Computed values

Compound & Space group & Case & Method & Effective mass of electrons [mₑ] \\
\hline
tetragonal S$_4$SrW & I4$_1$/a, no. 88 & - & DFT-PBEsol & 0.88 \\
tetragonal CdSeTe$_2$Zn$_2$ & I-4m2, no. 119 & - & rSCAN & 0.11 \\
orthorhombic ordered Sr$_{1.5}$Ca$_{0.5}$ZnN$_2$ & Amm2, no. 38 & - & DFT-PBEsol & 0.34 \\
zinc-blende SiGe & F-43m & +1% biaxial strain in the (001) plane, other dimensions held & GLLB-SC & 0.28 \\
w-boron arsenide & - & - & DFT (LDA) & 0.31 \\
rhombohedral ordered ZnS$_{0.5}$Te$_{0.5}$ & R3m, no. 160 & - & PBE+U & 0.13 \\
tetragonal ordered InP$_{0.75}$As$_{0.25}$ & I-42m, no. 121 & - & DFT (LDA) & 0.03 \\
tetragonal BGeLiO$_4$ & I-4, no. 82 & - & r2SCAN+rVV10 & 0.58 \\